{"formula": "trigonal Pd2Si", "sg": "P31m, #157", "case": "Ag-for-Pd substitution (4-fold site), 1/18 substitution", "xc": "PET-OMat-S (machine-learned potential)", "substitution energy E_sub [eV]": 1.5}
{"formula": "fcc Cu", "case": "Au substitutional, 1/27 substitution", "xc": "rVV10", "remark": "doubtful: it includes the strain energy of another functional's geometry", "substitution energy E_sub [eV]": 0.1}
{"formula": "cubic Cs2LiIrC6N6", "sg": "Fm-3m, #225", "case": "Rb-for-Cs substitution, 1/4 substitution", "xc": "PET-MAD-S 1.6 (machine-learned potential)", "substitution energy E_sub [eV]": 0.4}
{"formula": "double perovskite Ba2ZnMoO6", "case": "N-for-O substitution, 1/24 substitution", "xc": "GGA-PBE", "substitution energy E_sub [eV]": 4.9}
{"formula": "tetragonal Ag2Zn", "sg": "I4/mmm, #139", "case": "Au-for-Zn substitution, 1/9 substitution", "xc": "GGA-PBE", "substitution energy E_sub [eV]": -0.1}
{"formula": "tetragonal ordered LaSbTe0.5S0.5", "sg": "P4/nmm, #129", "case": "Br-for-S substitution, 1/4 substitution", "xc": "PET-OMat-S (machine-learned potential)", "substitution energy E_sub [eV]": 0.3}
{"formula": "orthorhombic ordered Mg0.5CdZn0.5SO", "sg": "Amm2, #38", "case": "P-for-S substitution (next to 2 Zn), 1/8 substitution", "xc": "GGA-PBE", "substitution energy E_sub [eV]": 2.5}
{"formula": "monoclinic Ga4AlN3P2", "sg": "Cm, #8", "case": "C-for-N substitution (next to 3 Al and 1 Ga), 1/9 substitution", "xc": "GGA-PBEsol", "substitution energy E_sub [eV]": 2.0}
{"formula": "hexagonal CaCuP", "sg": "P6_3/mmc, #194", "case": "Cd-for-Cu substitution, 1/8 substitution", "xc": "GGA-PBE", "substitution energy E_sub [eV]": 1.5}
{"formula": "cubic La4BiSb3", "sg": "Pm-3m, #221", "case": "S-for-Bi substitution, 1/4 substitution", "xc": "GGA-PBE", "substitution energy E_sub [eV]": -2.1}
{"formula": "tetragonal SrAl4", "sg": "I4/mmm, #139", "case": "Ba-for-Sr substitution, 1/5 substitution", "xc": "RPBE", "remark": "doubtful: it includes the strain energy of another functional's geometry", "substitution energy E_sub [eV]": 0.0}
{"formula": "tetragonal Y2CdS4", "sg": "I4_1/amd, #141", "case": "Tl-for-Cd substitution, 1/4 substitution", "xc": "MACE-MPA-0+D3(BJ) (machine-learned potential)", "substitution energy E_sub [eV]": 0.9}